{"compound": "MgYCu", "space_group": "Pbcm", "system": "In substituting for Mg, 1 in 8", "method": "AM05", "density of states within about 0.4 eV of the Fermi level [states/eV per atom]": 0.706}
{"compound": "LiSiGeAs3", "space_group": "Cc", "method": "r²SCAN", "energy of formation [eV/atom]": -0.2}
{"compound": "TiWN2", "space_group": "P3m1, #156", "method": "HSE06", "density of states within about 0.2 eV of the Fermi level [states/eV per atom]": 0.447}
{"compound": "Li3ScB2O6", "space_group": "P21/c", "system": "Al substituting for B, 1 in 8", "method": "HSE06", "lattice constant a [Å]": 4.818, "lattice constant b [Å]": 5.917, "lattice constant c [Å]": 9.470, "mean distance from the doped site to its 3 nearest neighbours [Å]": 1.713, "change in volume per atom [%]": 1.967}